Computed values

Zn(C2H5)2 adsorbed on the (110) face of molybdenum already covered with 2.3 cyclopentadienyl ligands per square nanometer (A = 1.75 nm²) was studied in rev-vdW-DF2 (remark: this method missed its lab check on clean surfaces; an adsorbed state may be short-lived; it may split as it lands; the clean surface's cell may differ in width), where its adsorption energy difference from the bare surface (positive if weaker) equals 0.17 eV.